{"formula": "amorphous oxide of In and Zn in the atomic ratio 5:1", "case": "Zn atom (bonded to 4 O; 2.90 Å from the defect) at interstitial H (charge -1; as a hydroxyl; nearest metals In at 2.6 Å, In at 2.6 Å, In at 2.7 Å, Zn at 2.9 Å and In at 2.9 Å)", "xc": "LAK on r2SCAN geometries", "remark": "such values missed their lab check; a learned potential made the glass; it may ionize in a larger cell; metals trap two of the electrons, and in HSE06 such forms are almost never as stable as charge +1; includes a lasting rearrangement of the glass", "C_Q(⁶⁷Zn) [MHz]": 19.8}
{"formula": "α-cristobalite SiO2(101) with 4.9 single silanols per nm²", "case": "band of the Si-O stretch of OH bonded to In and Si (mixed with the motion of the slab's own bonds; one mode per cell) at the reacting site before the step In-O-H* + HfCl4 → In-O-HfCl3* + HCl (earlier: InMe3 binds at O-H and loses Me as CH4, then H2O replaces the grafted group's Me with OH, releasing CH4 (twice)), 1.6 nm² cell", "xc": "r2SCAN+rVV10", "remark": "not checked against measurements", "IIR per cell (E ⊥ surface) [km/mol]": 8.1}
{"formula": "amorphous oxide of In and Ga in the atomic ratio 1:5", "case": "O atom (bonded to 3 Ga; 2.84 Å from the defect) at an O vacancy (charge +2; the missing O was bonded to 3 Ga; nearest metals Ga at 2.0 Å, Ga at 2.0 Å, Ga at 2.3 Å, Ga at 2.8 Å and Ga at 3.0 Å)", "xc": "LAK on r2SCAN geometries", "remark": "such values missed their lab check; a learned potential made the glass", "¹⁷O C_Q [MHz]": 5.35}
{"formula": "Co", "sg": "Fm-3m, No. 225", "case": "Si solute atom at the (111) surface, unreconstructed, with the B step (close-packed, with a triangular microfacet), on the vicinal (332) surface with terraces 11.3 Å wide, one Si per 7.3 Å of step, with Si as an adatom on the terrace, in an hcp hollow", "xc": "DFT-PBEsol", "magnetic moment on the Si atom [Bohr magnetons]": 0.1}
{"formula": "amorphous oxide of In and Zn in the atomic ratio 1:2", "case": "O atom (bonded to 1 In and 4 Zn; to 1 In and 3 Zn without the defect; 2.58 Å from the defect) at interstitial H (charge -1; as H on metal; nearest metals Zn at 1.6 Å, In at 1.8 Å, Zn at 2.4 Å, Zn at 2.9 Å and Zn at 3.1 Å)", "xc": "DFT-r2SCAN", "remark": "such values missed their lab check; a learned potential made the glass; usually not the lowest form at this charge", "¹⁷O C_Q [MHz]": -1.26, "electric-field-gradient (EFG) asymmetry η": 0.21}
{"formula": "Cu", "sg": "Fm-3m, No. 225", "case": "ordered Cd-for-Cu substitution (1 per 16 Cu sites), neutral Cu15Cd cell of symmetry Im-3m, in tension along [110], other stresses relaxed", "xc": "DFT-r2SCAN", "deformation energy ΔE at 1% strain in tension [meV/atom]": 0.5, "deformation energy ΔE at 2.5% strain in tension [meV/atom]": 2.7, "deformation energy ΔE at 5% strain in tension [meV/atom]": 9.1, "deformation energy ΔE at 6.2% strain in tension [meV/atom]": 12.9, "deformation energy ΔE at 7.5% strain in tension [meV/atom]": 16.7, "deformation energy ΔE at 10% strain in tension [meV/atom]": 23.7}
{"formula": "amorphous Na2Si2O5 network", "case": "reaction Na-O + H2 → Na-H + H-O of one molecule with one Na-O bond, at one 2.34 Å bond picked for a low transition state and for a low product, with the attacked Na bonded to 4 O, and the leaving O to 1 Si and 3 Na at angles of 101°, 104° and 135° to the bond", "xc": "PBE0-D3(BJ) on r2SCAN+rVV10 geometries", "remark": "a learned potential made the glass", "calculated band gap at Γ of the host cell before the molecule is added [eV]": 5.85, "calculated band gap Eg of the simulation cell (Γ point, pre-reactive complex) [eV]": 6.05}
{"formula": "reaction Ti(N(CH3)2)3(Cp)* → Ti(N(CH3)2)3* + (Cp)* on Si-terminated C54-TiSi2(111) precovered with 7.7 CH3 per nm²", "case": "1.82 nm² cell", "xc": "r2SCAN+rVV10//rev-vdW-DF2", "remark": "the same calculation in rev-vdW-DF2 missed its lab check on clean surfaces' barriers; the surface itself rearranges; an adsorbed state may be short-lived; only an estimate, as no saddle converged", "activation energy from the adsorbed reactant [eV]": 2.29}
{"formula": "interfacial Si in the Ru(0001)/two-layer graphene coincidence supercell", "case": "most stable site, one solute atom per 0.82 nm², matched at 13:16 surface cells, rotated by 13.9°, graphene strained by -1% and -1%", "xc": "r2SCAN+rVV10", "remark": "an idealized interface, with no sites tried inside the graphene", "solute-to-nearest-Ru distance for the Si solute [Å]": 2.48, "solute-to-nearest-C distance for the Si solute [Å]": 3.19, "Bader charge of solute Si [e]": 0.34, "Hirshfeld magnetic moment of the Si solute [Bohr magnetons]": 0.00, "V_Voronoi of the Si solute [Å^3]": 14.6}
{"formula": "Pd adatom on the Si-terminated PdSi(100) surface (MnP structure)", "case": "ideal cut", "xc": "PBEsol + transition-state theory with r2SCAN vibrations", "remark": "the same calculation in r2SCAN missed its lab check on pure metals' adatoms; its lowest form is Pd on Si's site plus Si adatom; a lower path may exist; a lower form of the defect may exist; may not be converged with the cell's size; another, rearranged cut of this plane is lower; this ideal face wouldn't be stable in equilibrium", "log10 D of the defect itself, not weighted by its concentration, in cm²/s at 300 °C across [010]": -6.9, "log10 surface mass diffusivity δD [cm³/s], stoichiometric crystal, across [010], 100 °C": -26.1, "log10 surface mass diffusivity δD [cm³/s], stoichiometric crystal, across [010], 300 °C": -20.6, "log10 surface mass diffusivity δD [cm³/s], stoichiometric crystal, across [010], 400 °C": -19.1}
{"formula": "breaking of the Sn-O bond in a cluster model of SnO2, Sn(OH)3-OSn(OH)3, on reaction with HF2⁻ in the aqueous phase", "case": "4 further explicit waters, etchant at 1 mol/L, a path on which the metal first binds the new group", "xc": "ωB97M-V/SMD//B3LYP-D4", "remark": "this method missed its lab check; the metal has fewer neighbors than in many solids, so may react far more easily than its film; the metal may hold too few waters; ωB97M-V's barriers on metals are below measured ones; forms with a further bridge, which can be much lower, were left out", "overall free-energy barrier ΔG‡ (25 °C, largest climb from the reactants or any earlier minimum) [kJ/mol]": 52.1, "log10(k_Eyring/s⁻¹) per bond at 25 °C with 1 mol/L etchant": 3.7}
{"formula": "bulk CdF2 crystal", "sg": "Fm-3m", "case": "etch reaction CdF2(s) + CH3OH(g) → CdF(OCH3)(g) + HF(g)", "xc": "RPBE//r2SCAN+rVV10", "remark": "only r2SCAN+rVV10 has a lab check's verdict", "ΔE_rxn per atom removed (overall reaction) [eV]": 1.92}
{"formula": "gaseous Co(NH2)(cod)⁺", "case": "quartet, cation of: amido(1,5-cyclooctadiene)cobalt", "xc": "ωB97M-V//ωB97X-D3(BJ)", "remark": "the doublet is spin-contaminated, so the true gap may differ much", "electronic spin-state splitting E_doublet − E_quartet [eV]": 0.39}
{"formula": "reaction NiCp(NO)(g) + 1/3 Si3H8(g) → NiSi(s) + 2/3 CpH(g) + 1/6 CH2CHCCH(g) + CO(g) + NH3(g)", "xc": "ωB97M-V with measured sublimation enthalpies and rev-vdW-DF2's formation energy of the solid", "remark": "this method missed its lab check", "heat of reaction at 298 K (ΔH) [eV]": -4.41}
{"formula": "Mo", "sg": "Im-3m, No. 229", "case": "Cu_Mo-B_i pair, 108-site supercell", "xc": "RPBE on rescaled r2SCAN geometries", "remark": "not checked against measurements; the interaction reaches far, so further shells and periodic images may matter; only an order of magnitude, with no vibrational entropy", "common logarithm of the equilibrium pair formation constant at 100 °C (pairs over the product of unbound solutes, each normalised per host atom, at infinite dilution)": 11.9, "common logarithm of the equilibrium pair formation constant at 400 °C (pairs over the product of unbound solutes, each normalised per host atom, at infinite dilution)": 6.7}
{"formula": "Al3 Ni2", "sg": "P-3m1, No. 164", "case": "B interstitial (B(i)), another low site, B next to 3 Ni and 4 Al, host Al displaced off the lattice sites, 1.22 Å from the nearest ideal Al site", "xc": "DFT-r2SCAN", "partial charge on boron from Bader analysis [e]": -0.87, "volume of the B atom's Bader basin [Å^3]": 11.9}
{"formula": "cubic Y2O3", "sg": "Ia-3", "case": "Bi on Y's site, charge -3, spin 1/2, on the Y site with 6 O at a mean 2.28 Å, about C1 symmetry, nucleus: O with 3 Y at 2.13 to 2.37 Å and 1 Bi at 2.41 Å, 2.41 Å from the atom with the most spin", "xc": "DFT-HSE06", "remark": "this charge is never the stable one", "¹⁷O Fermi contact term [MHz]": -21.2, "anisotropic part b of the ¹⁷O hyperfine interaction (A∥ = a_iso + 2b) [MHz]": -9.64, "¹⁷O CQ [MHz]": -2.53, "EFG asymmetry (Vxx − Vyy)/Vzz": 0.45, "spin-up minus spin-down electron count in the atom's Voronoi cell [electrons]": 0.078, "s-orbital spin population in the atom's PAW sphere [electrons]": 0.003}
{"formula": "Ta", "sg": "P42/mnm, No. 136", "case": "S interstitial (S(i)), under 1 bar of S2, if no compound forms", "xc": "RPBE on rescaled r2SCAN geometries", "remark": "not checked against measurements; beyond the dilute limit, so only a formal value", "base-10 logarithm of the solid solubility of sulfur at 100 °C in atoms per matrix atom": 3.9, "base-10 logarithm of the solid solubility of sulfur at 400 °C in atoms per matrix atom": -0.4}
{"formula": "amorphous In-Ga oxide (In:Ga = 2:1)", "case": "O atom (bonded to 1 In and 2 Ga at 1.84 to 2.10 Å), defect-free, quenched sample 3", "xc": "HSE06 on r2SCAN geometries", "remark": "such values missed their lab check; a learned potential made the glass", "¹⁷O C_Q [MHz]": 4.78}
{"formula": "INT3 of H2F3⁻ attack on the Si-N bond of the Si₃N₄ cluster model Si(NH2)(OH)2-N(SiH3)2 in aqueous solution", "case": "3 further explicit waters, etchant at 1 mol/L, associative path; at this point: adduct", "xc": "B3LYP-D4/C-PCM", "Si–N distance to the leaving group [Å]": 2.013}
{"formula": "Si–O bond-breaking reaction with two HF in aqueous etching of SiO2, modeled by the Si(OH)F2-OSi(OH)3 cluster", "case": "3 further explicit waters, etchant at 1 mol/L, its parts already together, associative path", "xc": "r2SCAN-D4/SMD//B3LYP-D4", "remark": "this method missed its lab check", "ΔG(separated reactants → reactant complex) at 25 °C [kJ/mol]": 1.1, "G_rel of the 1st TS (forming Si–F bond, 25 °C, zero at separated reactants) [kJ/mol]": 26.0, "ΔG for forming the first intermediate, an adduct, from the separate reactants at 25 °C [kJ/mol]": -1.4, "TS2 free energy vs. free reactants (3 H transfers, 25 °C) [kJ/mol]": 6.6, "ΔG(IM2) relative to isolated reactants (adduct, T = 25 °C) [kJ/mol]": 5.3, "ΔG‡ of TS3 for Si–F formation with H transfer at 25 °C, measured from the separated reactants [kJ/mol]": 19.6}
{"formula": "In1 P1", "sg": "F-43m, No. 216", "case": "substitutional Te on the P site at the P-core 90° Shockley partial, Burgers vector 1/6⟨112⟩, line along ⟨110⟩, glide plane (111), core structure: glide set, with the double-period reconstruction, one defect per 16.7 Å of line", "xc": "DFT-r2SCAN", "remark": "not checked against measurements; includes the potential of a charged line, which depends on the cell", "charge transition level ε(+1/-1) at the dislocation core, relative to the bulk VBM [eV]": 0.65}
{"formula": "Zr(N(CH3)2)Cp adsorbed on Al-terminated D023-ZrAl3(110)", "xc": "r2SCAN+rVV10//rev-vdW-DF2", "remark": "the same calculation in rev-vdW-DF2 missed its lab check", "energy of formation from Zr(s), CH4(g), NH3(g) and H2(g) [eV]": 4.74}
{"formula": "amorphous indium gallium zinc oxide with an atomic ratio of In:Ga:Zn = 1:2:1", "case": "O atom (bonded to 3 In and 1 Ga; to 2 In and 1 Ga without the defect; 3.45 Å from the defect) at an O vacancy (charge +2; the missing O was bonded to 2 In, 1 Ga and 1 Zn; nearest metals In at 2.3 Å, In at 2.5 Å, Ga at 2.5 Å, Zn at 2.5 Å and In at 3.3 Å)", "xc": "LAK on r2SCAN geometries", "remark": "such values missed their lab check; a learned potential made the glass", "¹⁷O C_Q [MHz]": 2.62}
{"formula": "substitutional Sn on an Zn site near the amorphous Al2O3/amorphous InGaZn4O7 interface", "case": "2.7 Å into the amorphous InGaZn4O7 from interface 2, at a site bonded to 4 O", "xc": "DFT-HSE06", "remark": "one site in one model; not converged with the cell's size; this method missed its lab check", "U_eff (q = +1) [eV]": -1.61}
{"formula": "luzonite Ga3AlAs4", "sg": "P-43m", "case": "interstitial Si, an ordered alloy", "xc": "DFT-HSE06", "nearest-neighbour Si–Ga distance, charge state +2 [Å]": 2.64, "nearest-neighbour Si–Ga distance, charge state 0 [Å]": 2.27, "nearest-neighbour Si–Ga distance, charge state -2 [Å]": 2.31}
{"formula": "α-Al2O3", "sg": "R-3c", "case": "Cl on O's site next to Hf on Al's site, charge +1, spin 1/2, about C1 symmetry, nucleus: Al with 6 O at 1.81 to 1.99 Å, 3.19 Å from the atom with the most spin", "xc": "PBEsol on HSE06 geometries", "²⁷Al quadrupolar coupling constant [MHz]": -3.68, "spin-up minus spin-down electron count in the atom's Voronoi cell [electrons]": 0.007}
{"formula": "unsupported (001) nanosheet comprising 6 cationic layers of antipolar Pbca-Hf0.5Zr0.5O2", "case": "indexed on a 10.0 × 5.2 × 5.1 Å cell, Hf and Zr in alternate planes, with 2 × (O replaced by NH) on each face per 53 Å² cell", "xc": "one-shot HSE06 on r2SCAN+rVV10 orbitals and geometries", "remark": "this method missed its lab check; sensitive to the arrangement of H; the k-mesh can miss a band edge", "ionisation energy from the bulk band edge (mean of both faces) [eV]": 7.90}
{"formula": "beta-Ga2O3", "sg": "C2/m", "case": "interstitial Si, charge +4, no free-carrier scattering, 1e20 defects/cm³, averaged over directions", "xc": "HSE06 (partly with r2SCAN force constants) + T-matrix and Boltzmann transport", "remark": "the same calculation in r2SCAN missed its lab check on dopants that give free carriers; the defect's scattering is probably a little low; rough, as a distortion around the defect is nearly unstable", "phonon thermal conductivity at 200 K [W m⁻¹ K⁻¹]": 10.9, "phonon thermal conductivity at 400 K [W m⁻¹ K⁻¹]": 6.86, "phonon thermal conductivity at 600 K [W m⁻¹ K⁻¹]": 5.19}
{"formula": "missing O atom with F added, near the boundary of amorphous La2O3 on amorphous SiO2", "case": "6.1 Å into the amorphous La2O3 from interface 1", "xc": "DFT-HSE06", "remark": "one site in one model", "total spin moment in charge state +1 [Bohr magnetons]": 0.00, "d_min of the F atom (bond to La, q = +1) [Å]": 2.488, "IAO charge of the F atom, charge state +1 [e]": -0.54}
{"formula": "Ge(100)-p(2×2) (clean, buckled dimers)", "case": "band of the symmetric C-H stretch of CH3 bonded to N (the higher in wavenumber of 2 such; 2 modes per cell) at the reacting site after the step Hf(NEtMe)4 → Hf(NEtMe)3* + NEtMe*, 1.3 nm² cell", "xc": "rev-vdW-DF2", "remark": "the product may have lower forms", "intensity-weighted mean harmonic frequency [1/cm]": 2893}
{"formula": "an adatom of Cl on free-standing monolayer WS2 (2H) under 2% biaxial compression", "xc": "r2SCAN+rVV10", "remark": "not checked against measurements", "defect formation energy in the neutral charge state, with the chemical potential set by Cl2 gas [eV]": 0.50}